CsCl-type MgAg: theory against experiment

Melting point. In the lab it is 840 °C, or 1113 K (body-centred cubic), 820 °C, or 1093 K and 1094 K. Calculations give 1098 K with PBEsol and 1065 K with r2SCAN.